A neutral Rb vacancy in RbWN2F [P4/mmm] (30-atom cell) was studied in LAK (remark: doubtful: the average over energy may be far from the value at the Fermi level itself, and can even change the other way), where its density of states within about 0.4 eV of the Fermi level equals 0.324 states/eV per atom.
the (0 1 0) orthorhombic CaAg surface [Cmcm] (thickness t = 17.1 Å) was studied in GGA-PBE, where its work function equals 2.7 eV.
Within GGA-PBEsol, the (0 1 0) orthorhombic ordered Mg0.2Cd0.4Zn0.4Te surface [Imm2] (thickness t = 8.9 Å) is found to have a mean distance to the nearest neighbour of 2.671 Å, a distance between the film's outermost nuclei of 7.327 Å and a shortest distance between two atoms of 2.591 Å.
Sn substituting for In (12-fold site) in In3Ga2 [I4/mmm] (1 in 15) was studied in PET-OMAD-S (machine-learned potential), where its substitution energy equals 0.0 eV.